crystal	case	method	remark	result
amorphous SiO₂ with 1.4 free OH per nm²	ligand transfer O* + SOBr2 → O-SOBr* + Br*, which hands Br to a top Si atom (originally bonded to 4 O), surface unit cell of 1.45 nm²	transition-state theory on rev-vdW-DF2//r2SCAN+rVV10	not checked against measurements; a lower path may exist; one patch of a glass that a learned potential made; the barrier may be largely the molecule's release from another site; the site is in a strained three-membered ring; the surface is metastable, as it has a lower form	base-10 logarithm of the forward rate per unoccupied site in s⁻¹, from the gas at 1 Torr, 150 °C -12.7; base-10 logarithm of the forward rate per unoccupied site in s⁻¹, from the gas at 1 Torr, 250 °C -10.3; base-10 logarithm of the forward rate per unoccupied site in s⁻¹, from the gas at 1 Torr, 350 °C -8.6; log10 of the unimolecular rate constant in s⁻¹ at 150 °C, adsorbed state to transition state -6.7; log10 of the unimolecular rate constant in s⁻¹ at 250 °C, adsorbed state to transition state -2.9; log10 of the unimolecular rate constant in s⁻¹ at 350 °C, adsorbed state to transition state -0.4
otherwise H-covered Ge(001)-2×1	reaction Si2Cl6(g) → SiCl3* + SiCl3* (dissociative adsorption) at the two atoms of one dimer (bare Ge and bare Ge), 2.56 nm² cell	transition-state theory on r2SCAN+rVV10	this method missed its lab check on barriers; a higher saddle may lie on the way; a lower path may exist; other bonds change too	log10 of the rate in s⁻¹ per unoccupied site for gas-phase reactant at 1 Torr crossing the barrier at 300 °C -3.7; log10 of the rate in s⁻¹ per unoccupied site for gas-phase reactant at 1 Torr crossing the barrier at 400 °C -3.1; log10 of the rate in s⁻¹ per unoccupied site for gas-phase reactant at 1 Torr crossing the barrier at 500 °C -2.7
pristine GaAs(110)	etch step CHF3(g) → CHF2 (on 1 As) + F (on 1 Ga) (CHF3 breaking its C-F bond), 1.35 nm² supercell	transition-state theory on HSE06-D3(BJ)//r2SCAN+rVV10	not checked against measurements	log10 of the forward rate per vacant site (s⁻¹) from the gas at a reactant partial pressure of 1 Torr and 25 °C -19.2; log10 of the forward rate per vacant site (s⁻¹) from the gas at a reactant partial pressure of 1 Torr and 250 °C -10.2; log10 of the forward rate per vacant site (s⁻¹) from the gas at a reactant partial pressure of 1 Torr and 600 °C -5.1; common logarithm of the rate coefficient in s⁻¹ for crossing the barrier from the adsorbed state at 25 °C -13.0; common logarithm of the rate coefficient in s⁻¹ for crossing the barrier from the adsorbed state at 250 °C -2.5; common logarithm of the rate coefficient in s⁻¹ for crossing the barrier from the adsorbed state at 600 °C 3.1
H-terminated Si(100)-(2×1) with one H per dimer atom	reaction Si-H* + VOCl3 → Si-VOCl2* + HCl (ligand exchange on a hydrogen-ended surface), surface cell area 1.18 nm²	transition-state theory on HSE06-D3(BJ)//r2SCAN+rVV10 with a ωB97M-V cluster correction	not checked against measurements	log10 of the rate in s⁻¹ per unoccupied site for gas-phase reactant at 1 Torr crossing the barrier at 100 °C -11.3; log10 of the rate in s⁻¹ per unoccupied site for gas-phase reactant at 1 Torr crossing the barrier at 200 °C -8.6; log10 of the rate in s⁻¹ per unoccupied site for gas-phase reactant at 1 Torr crossing the barrier at 300 °C -6.8; log10 of the rate in s⁻¹ per unoccupied site for gas-phase reactant at 1 Torr crossing the barrier at 400 °C -5.5; log10 of the rate coefficient in s⁻¹ for crossing the barrier out of the adsorbed state at 100 °C -5.7; log10 of the rate coefficient in s⁻¹ for crossing the barrier out of the adsorbed state at 200 °C -1.8
bare GaP (110) surface	reaction NH3(g) → NH2* + H* (dissociative adsorption; NH2 goes to the Ga atom and H to the P atom) at two bonded surface atoms (bare Ga and bare P), 1.25 nm² surface cell	transition-state theory on HSE06-D3(BJ)//r2SCAN+rVV10	r2SCAN+rVV10 missed its lab check on barriers	log10 of the gas-surface reaction rate per available site (s⁻¹) at a reactant partial pressure of 1 Torr and 400 °C -1.6; log10 of the gas-surface reaction rate per available site (s⁻¹) at a reactant partial pressure of 1 Torr and 550 °C -0.8; log10 of the gas-surface reaction rate per available site (s⁻¹) at a reactant partial pressure of 1 Torr and 700 °C -0.2; common logarithm of the rate coefficient in s⁻¹ for reaction from the adsorbed state at T = 400 °C -1.2; common logarithm of the rate coefficient in s⁻¹ for reaction from the adsorbed state at T = 550 °C 1.4; common logarithm of the rate coefficient in s⁻¹ for reaction from the adsorbed state at T = 700 °C 3.2
Si0.5Ge0.5(100)-(2×1), with one H on each dimer atom	etch step (*Ge)(*Si)(*SiH)GeH + H2O(g) → (*Ge)(*SiH)GeH(OH) + *SiH (H2O breaking the Ge-Si back bond), at the Ge that starts bonded to H at 1.54, Si at 2.40, Si at 2.46 and Ge at 2.44 Å, whose 2.40 Å bond breaks, 1.22 nm² cell	transition-state theory on r2SCAN+rVV10	this method missed its lab check on barriers; one random arrangement of the alloy	log10 of the forward rate per vacant site (s⁻¹) from the gas at a reactant partial pressure of 1 Torr and 25 °C -24.1; log10 of the forward rate per vacant site (s⁻¹) from the gas at a reactant partial pressure of 1 Torr and 250 °C -12.8; log10 of the forward rate per vacant site (s⁻¹) from the gas at a reactant partial pressure of 1 Torr and 600 °C -6.6; common logarithm of the rate coefficient in s⁻¹ for crossing the barrier from the adsorbed state at 25 °C -18.7; common logarithm of the rate coefficient in s⁻¹ for crossing the barrier from the adsorbed state at 250 °C -6.0
amorphous Si₃N₄ surface terminated with 4.3 NH₂ and 4.3 NH per nm²	etch step (*N)SiF3 + HF(g) → *NH + SiF4(g) (HF breaking the last Si-N back bond; once the site has reacted with 2 HF), at the Si atom initially coordinated to three F at 1.58, 1.58 and 1.58 Å and one N at 1.67 Å, breaking the 1.67 Å bond, 1.16 nm² supercell	transition-state theory on RPBE//r2SCAN+rVV10	r2SCAN+rVV10 missed its lab check on barriers; a higher saddle may lie on the way; its edge-sharing tetrahedra may be unusually reactive; one patch of a glass that a learned potential made; one site of one small amorphous model; the surface is metastable, as it has a lower form	log10 of the forward rate per vacant site (s⁻¹) from the gas at a reactant partial pressure of 1 Torr and 250 °C -6.4; log10 of the forward rate per vacant site (s⁻¹) from the gas at a reactant partial pressure of 1 Torr and 600 °C -2.9; common logarithm of the rate coefficient in s⁻¹ for crossing the barrier from the adsorbed state at 25 °C -10.6; common logarithm of the rate coefficient in s⁻¹ for crossing the barrier from the adsorbed state at 250 °C -0.6; common logarithm of the rate coefficient in s⁻¹ for crossing the barrier from the adsorbed state at 600 °C 4.7
otherwise H-terminated Ge(001)-(2×1)	reaction GeCl4(g) → GeCl3* + Cl* (dissociative adsorption; GeCl3 goes to the Sn atom and Cl to the Ge atom) at neighbouring atoms of two dimers in one row (bare Ge and bare Sn), surface cell area 2.56 nm²	transition-state theory on HSE06-D3(BJ)//r2SCAN+rVV10 with a ωB97M-V cluster correction	r2SCAN+rVV10 missed its lab check on barriers; a lower path may exist	log10 of the rate in s⁻¹ per unoccupied site for gas-phase reactant at 1 Torr crossing the barrier at 300 °C 2.1; log10 of the rate in s⁻¹ per unoccupied site for gas-phase reactant at 1 Torr crossing the barrier at 400 °C 2.1; log10 of the rate in s⁻¹ per unoccupied site for gas-phase reactant at 1 Torr crossing the barrier at 500 °C 2.1; log10 of the rate coefficient in s⁻¹ for crossing the barrier out of the adsorbed state at 300 °C 8.2; log10 of the rate coefficient in s⁻¹ for crossing the barrier out of the adsorbed state at 400 °C 8.8; log10 of the rate coefficient in s⁻¹ for crossing the barrier out of the adsorbed state at 500 °C 9.3
hydroxylated monoclinic HfO2(-111), with 2.3 terminal OH and 2.3 bridging OH per nm²	reaction O-H* + Ge2H6 → O-GeH3* + GeH4 (first ligand exchange; GeH3 = germyl), 1.31 nm² cell	transition-state theory on r2SCAN+rVV10	this method missed its lab check on barriers	log10 of the gas-surface reaction rate per available site (s⁻¹) at a reactant partial pressure of 1 Torr and 100 °C -6.0; log10 of the gas-surface reaction rate per available site (s⁻¹) at a reactant partial pressure of 1 Torr and 200 °C -4.6; log10 of the gas-surface reaction rate per available site (s⁻¹) at a reactant partial pressure of 1 Torr and 300 °C -3.7; log10 of the gas-surface reaction rate per available site (s⁻¹) at a reactant partial pressure of 1 Torr and 400 °C -3.1; common logarithm of the rate coefficient in s⁻¹ for reaction from the adsorbed state at T = 100 °C -3.3; common logarithm of the rate coefficient in s⁻¹ for reaction from the adsorbed state at T = 200 °C -0.1
ScF₃(100) surface at a six-coordinate site	ligand transfer F* + HCl → Cl* + HF, which hands Cl to a top Sc atom (originally bonded to 6 F), surface unit cell of 1.62 nm²	transition-state theory on ωB97M-V//r2SCAN+rVV10	r2SCAN+rVV10 missed its lab check on barriers; a barrierless path may exist; a higher saddle may lie on the way; a lower path may exist; the products lie above the transition state	base-10 logarithm of the forward rate per unoccupied site in s⁻¹, from the gas at 1 Torr, 250 °C 4.5; base-10 logarithm of the forward rate per unoccupied site in s⁻¹, from the gas at 1 Torr, 350 °C 4.1; log10 of the unimolecular rate constant in s⁻¹ at 150 °C, adsorbed state to transition state 11.0; log10 of the unimolecular rate constant in s⁻¹ at 250 °C, adsorbed state to transition state 11.2; log10 of the unimolecular rate constant in s⁻¹ at 350 °C, adsorbed state to transition state 11.3
α-Al₂O₃ (0001), clean surface	etch step Cl2(g) → Cl (on 1 Al) + Cl (on 1 O), with the surface's O-Al formed (Cl2 breaking its Cl-Cl bond), surface unit cell of 1.37 nm²	transition-state theory on HSE06-D3(BJ)//r2SCAN+rVV10	not checked against measurements	base-10 logarithm of the forward rate per unoccupied site in s⁻¹, from the gas at 1 Torr, 25 °C 4.2; base-10 logarithm of the forward rate per unoccupied site in s⁻¹, from the gas at 1 Torr, 250 °C 3.3; base-10 logarithm of the forward rate per unoccupied site in s⁻¹, from the gas at 1 Torr, 600 °C 3.0; log10 of the unimolecular rate constant in s⁻¹ at 25 °C, adsorbed state to transition state 5.7; log10 of the unimolecular rate constant in s⁻¹ at 250 °C, adsorbed state to transition state 8.5; log10 of the unimolecular rate constant in s⁻¹ at 600 °C, adsorbed state to transition state 10.1
(001) facet of SnF₄	ligand transfer F* + TiCl4 → Cl* + TiFCl3, which hands Cl to a top Sn atom (originally bonded to 6 F; already with 1 Cl in place of as many F), surface unit cell of 1.65 nm²	transition-state theory on HSE06-D3(BJ)//r2SCAN+rVV10	r2SCAN+rVV10 missed its lab check on barriers; a lower path may exist; the products lie above the transition state; the saddle may be that of another motion	base-10 logarithm of the forward rate per unoccupied site in s⁻¹, from the gas at 1 Torr, 150 °C -6.1; base-10 logarithm of the forward rate per unoccupied site in s⁻¹, from the gas at 1 Torr, 250 °C -5.0; base-10 logarithm of the forward rate per unoccupied site in s⁻¹, from the gas at 1 Torr, 350 °C -4.3; log10 of the unimolecular rate constant in s⁻¹ at 150 °C, adsorbed state to transition state 1.5; log10 of the unimolecular rate constant in s⁻¹ at 250 °C, adsorbed state to transition state 3.3; log10 of the unimolecular rate constant in s⁻¹ at 350 °C, adsorbed state to transition state 4.5